Simulation summary

## tetragonal Ge2TaTi2Zr (P4mm, No. 99)
BEEF-vdW results
density of states within about 0.4 eV of the Fermi level: 0.715 states/eV per atom

## (001)-oriented orthorhombic Ge2LaPt surface (Cmcm, No. 63), t_film = 11.0 Å
r2SCAN meta-GGA results
surface energy: 1.0 J/m2

## DyAlO3 (Pnma), (001) surface, 10.3 Å film
DFT (PBEsol) results
remark: doubtful
mean distance to the nearest neighbour: 1.948 Å
distance between the film's outermost nuclei: 9.547 Å
shortest distance between two atoms: 1.826 Å

## 1T-chromium ditelluride, nanosheet, 1L nanosheet
HSE06 hybrid DFT results
calculated band gap: 0.0 eV

## monoclinic Bi4CeLaLi6 (C2/m, No. 12)
HSE06 hybrid DFT results
net magnetic moment: 0.1 μB/atom

## orthorhombic PS3Tl (Immm, No. 71), neutral S monovacancy (2-fold site), 40-site supercell
HSE06 hybrid DFT results
calculated widest gap near the Fermi level: 2.799 eV
calculated gap between filled and empty levels: 2.799 eV

## monoclinic GeSc6Te5 (C2/m, No. 12)
HSE06 hybrid DFT results
calculated band gap: 0.0 eV

## (111)-oriented cubic Cd3Zr surface (Pm-3m, No. 221), t_film = 10.0 Å
DFT-LDA results
remark: doubtful: it includes the strain energy of another functional's geometry
surface energy: 1.3 J/m2